Simulation summary

Q: What does r2SCAN+rVV10 give for K2AgBr3F (Amm2, No. 38)?
A: The theoretical density is 3.80 g/cm3, the signed distance to the hull of all other phases (positive above) is 63 meV per atom and the atomisation energy per atom is 2.99 eV/atom.

Q: What does PET-OMat give for FeAl3O6 (R3) (temperature: 1600)?
A: The spread in axial thermal expansivity (largest minus smallest) from 300 to 1600 K, by molecular dynamics with a foundation-model potential is 1.4 ppm/K.